[GGA-PBEsol] (100) tetragonal LiCl surface (space group P42/mnm, no. 136), 13.1 Å film: ionization potential = 7.6 eV
[DFT-LDA] cubic Co2GaAl (space group Fm-3m, no. 225): density of states within about 0.2 eV of the Fermi level = 0.602 states/eV per atom, mean Fermi velocity = 2.848 10⁵ m/s
[HSE] monoclinic Sr3Pd7Si2 (space group C2/m, no. 12), neutral point defect V_Si, 36-atom cell: density of states within about 0.4 eV of the Fermi level = 0.294 states/eV per atom
[GGA-PBEsol] cristobalite-type GeO2 (space group P41212, no. 92), point defect In_Ge, 1 in 8: net spin moment of the cell = 1 μB, largest spin moment on one atom = 0.198 μB
[r²SCAN] monoclinic BaPd8P2 (space group C2/m, no. 12): shortest distance between two atoms = 2.256 Å
[HSE] Pd5Zn2Si (space group Pbam), In substituting for Zn, 1 in 8 (remark: doubtful: it includes the strain energy of another functional's geometry): substitution energy = 0.2 eV
[optB88-vdW] orthorhombic Ca4MgTeS4 (space group Immm, no. 71) (remark: doubtful: the cell and its end members may not have kept one structure): energy of mixing from Ca4MgS5 and Ca4MgTe5 in the Immm structure = 45.43 meV/atom
[PET-MAD-S 1.6 (machine-learned potential)] (110) rock-salt RaO surface, 16.0 Å film: surface energy = 0.5 J/m2